elementary step SiH(CH3)3* + * → Si(CH3)3* + H* on Mo(110) by rev-vdW-DF2 (remark: this method missed its lab check; the path may rise further; it probably has a faster way to split; only an estimate, as no saddle converged) -> transition-state energy relative to the adsorbed reactant 0.17 eV, TS energy vs. gas-phase reactant -0.25 eV
elementary step BHF2* + * → BHF* + F* on W(110) by r²SCAN+rVV10//rev-vdW-DF2 (remark: the same calculation in rev-vdW-DF2 missed its lab check) -> transition-state energy relative to the adsorbed reactant 0.36 eV, TS energy vs. gas-phase reactant -1.20 eV
C6* (chain) → CCCC* + C2* on Si-terminated Mo3Si(110), chain-C6: a chain of bare carbon atoms by RPBE//rev-vdW-DF2 -> transition-state energy relative to the adsorbed reactant 1.03 eV
Mo(NH)I2*-to-Mo(HI)NI* conversion on Mo/N-terminated beta-Mo2N(001) by r²SCAN+rVV10//rev-vdW-DF2 (remark: the same calculation in rev-vdW-DF2 missed its lab check; the program warned about an electronic state; only an estimate, as no saddle converged; a reactant or product has no intact minimum) -> transition-state energy relative to the adsorbed reactant 2.72 eV
the reaction CH3CH2CC* → CH3CHCC* + H* on Co/Si-terminated CoSi2(110) by RPBE//rev-vdW-DF2 -> transition-state energy relative to the adsorbed reactant 1.09 eV
reaction Ru(acac)2* → Ru(acac)* + acac* on Ru/Si-terminated CsCl-type RuSi(110), acac: acetylacetonate by rev-vdW-DF2 (remark: this method missed its lab check; the surface itself rearranges; DFT didn't follow the whole path) -> transition-state energy relative to the adsorbed reactant 0.99 eV
Cu(P(CH3)3)* → Cu* + P(CH3)3* on θ-CuAl2(001) (Al termination) by r²SCAN+rVV10//rev-vdW-DF2 (remark: the same calculation in rev-vdW-DF2 missed its lab check) -> transition-state energy relative to the adsorbed reactant 0.94 eV
the reaction PhEt* → cyclo[C(CH2CH2)CHCHCHCHCH]* + H* on Ru(10-15), PhEt: ethylbenzene by RPBE//rev-vdW-DF2 -> transition-state energy relative to the adsorbed reactant 0.43 eV, TS energy vs. gas-phase reactant -0.32 eV
surface decomposition of CH3CH(CH3)CH3* to CH3C(CH3)CH3* + H* on the Si termination of tetragonal-phase WSi2(112) by rev-vdW-DF2 (remark: this method missed its lab check) -> transition-state energy relative to the adsorbed reactant 1.35 eV, TS energy vs. gas-phase reactant 0.94 eV
the reaction CH3NH* → CH2NH* + H* on Si-terminated TaSi2(10-12) by optB88-vdW//rev-vdW-DF2 (remark: the same calculation in rev-vdW-DF2 missed its lab check) -> transition-state energy relative to the adsorbed reactant 1.67 eV
formation of Co(acac)* and O* from CoO(acac)* on the Co(0001) facet, acac: acetylacetonate by RPBE//rev-vdW-DF2 (remark: the saddle has no imaginary mode on a rigid slab) -> transition-state energy relative to the adsorbed reactant 0.95 eV
CF3CO* dissociation into CF3* and CO* on O-precovered Rh(111) (6.0 O/nm²), surface cell area 1.01 nm² by rev-vdW-DF2 (remark: this method missed its lab check on clean surfaces' barriers; the layer rearranges into a higher form than its reference, and a lower one may exist) -> transition-state energy relative to the adsorbed reactant 1.64 eV, reverse activation barrier from the separately adsorbed products 2.52 eV, change in transition-state energy from the clean surface, with both energies relative to the gas 0.59 eV
the reaction Al(CH2CHCH2)I2* → AlI2* + CH2CHCH2* on Al/Rh-terminated RhAl(110) by rev-vdW-DF2 (remark: this method missed its lab check) -> transition-state energy relative to the adsorbed reactant 1.15 eV, TS energy vs. gas-phase reactant -2.36 eV
surface reaction Al(N(CH3)2)Cl(ads) → AlCl(ads) + N(CH3)2(ads) on CoAl(110) with Al/Co termination by RPBE//rev-vdW-DF2 -> transition-state energy relative to the adsorbed reactant 0.73 eV
the reaction Ti(C6H6)2* → Ti(cyclo[CCHCHCHCHCH])(C6H6)* + H* on Si-terminated C54-TiSi2(111) precovered with 15.4 Si per nm², 1.82 nm² cell by optB88-vdW//rev-vdW-DF2 (remark: the same calculation in rev-vdW-DF2 missed its lab check on clean surfaces' barriers; the surface itself rearranges; the barrier may be too high, as the path starts above the reactants' lowest state; the layer is metastable; the barrier may be too low, as DFT didn't follow the whole path) -> transition-state energy relative to the adsorbed reactant 0.98 eV
*CH3CCHC(CH2)O → *CH3CCHCCH2 + *O on NiSi2(111) (Si-terminated) by rev-vdW-DF2 (remark: this method missed its lab check; the barrier may be too low, as DFT didn't follow the whole path) -> transition-state energy relative to the adsorbed reactant 0.89 eV
SiH3F* dissociation to SiH3* + F* on Si-terminated RhSi(011), a MnP-type structure indexed with b < a < c by rev-vdW-DF2 (remark: this method missed its lab check; only an estimate, as no saddle converged) -> transition-state energy relative to the adsorbed reactant 0.21 eV, TS energy vs. gas-phase reactant -0.46 eV
elementary step BHCl2* + * → BHCl* + Cl* on Ir(111) by r²SCAN+rVV10//rev-vdW-DF2 (remark: the same calculation in rev-vdW-DF2 missed its lab check) -> transition-state energy relative to the adsorbed reactant 0.09 eV, TS energy vs. gas-phase reactant -1.52 eV
the reaction CH3I* → CH3* + I* on Ni-terminated δ-Ni2Si(100) (axes b < a < c) by r²SCAN+rVV10//rev-vdW-DF2 (remark: the same calculation in rev-vdW-DF2 missed its lab check) -> transition-state energy relative to the adsorbed reactant 0.53 eV, TS energy vs. gas-phase reactant -0.78 eV
*CH3OH → *CH2OH + *H on NbSi2(10-12) (Si-terminated) by rev-vdW-DF2 (remark: this method missed its lab check) -> transition-state energy relative to the adsorbed reactant 1.26 eV, TS energy vs. gas-phase reactant 0.65 eV
the reaction CH3C(CH3)O* → CH3C(CH2)O* + H* on N/Ti-terminated TiN(100) by RPBE//rev-vdW-DF2 -> transition-state energy relative to the adsorbed reactant 0.91 eV, TS energy vs. gas-phase reactant 0.93 eV
the reaction CF3C(O)CC(O)O* → CF3C(O)CCO* + O* on Cu(111) by rev-vdW-DF2 (remark: this method missed its lab check) -> transition-state energy relative to the adsorbed reactant 0.54 eV
the reaction SiF3N(CH3)2* → SiF2N(CH3)2* + F* on Si-terminated PtSi(011) (axes b < a < c) by rev-vdW-DF2 (remark: this method missed its lab check) -> transition-state energy relative to the adsorbed reactant 0.42 eV, TS energy vs. gas-phase reactant -0.39 eV
PF2* → PF* + F* on Ni/Si-terminated NiSi(111) by optB88-vdW//rev-vdW-DF2 (remark: the same calculation in rev-vdW-DF2 missed its lab check; the surface itself rearranges) -> transition-state energy relative to the adsorbed reactant 0.47 eV
the reaction chd* → cyclo[CH2CHCHCHCHCH]* + H* on Al-terminated γ-TiAl(110), chd: 1,3-cyclohexadiene by r²SCAN+rVV10//rev-vdW-DF2 (remark: the same calculation in rev-vdW-DF2 missed its lab check; the slab's lower magnetic state isn't used) -> transition-state energy relative to the adsorbed reactant 0.83 eV, TS energy vs. gas-phase reactant 0.16 eV
surface decomposition of CH2OH* to HCHO* + H* on the Si termination of tetragonal-phase MoSi2(112) by RPBE//rev-vdW-DF2 -> transition-state energy relative to the adsorbed reactant 1.26 eV
SiH2OC(CH3)(CHC(CH3)(O))* → SiHOC(CH3)(CHC(CH3)(O))* + H* on the Si-terminated IrSi(011) surface (b < a < c) by RPBE//rev-vdW-DF2 -> transition-state energy relative to the adsorbed reactant 0.14 eV
dissociation of Al(N(CH3)2)3Cl* into Al(N(CH3)2)2Cl* and N(CH3)2* on Al-terminated Al3Ta(110) by RPBE//rev-vdW-DF2 (remark: the barrier may be too low, as DFT didn't follow the whole path) -> transition-state energy relative to the adsorbed reactant 0.29 eV
reaction AlH(EtCp)* → AlH* + (EtCp)* on Al/Ni-terminated NiAl(110) by r²SCAN+rVV10//rev-vdW-DF2 (remark: the same calculation in rev-vdW-DF2 missed its lab check) -> transition-state energy relative to the adsorbed reactant 1.77 eV
the reaction CNH* → CN* + H* on Ni(111) by RPBE//rev-vdW-DF2 -> transition-state energy relative to the adsorbed reactant 1.18 eV
elementary step CO2* + * → CO* + O* on Pt(111) by rev-vdW-DF2 (remark: this method missed its lab check) -> transition-state energy relative to the adsorbed reactant 1.12 eV, TS energy vs. gas-phase reactant 0.95 eV
the reaction CH3NH2* → CH2NH2* + H* on Sc/Si-terminated ScSi(010) (axes c < a < b) by RPBE//rev-vdW-DF2 (remark: the program warned about an electronic state) -> transition-state energy relative to the adsorbed reactant 1.42 eV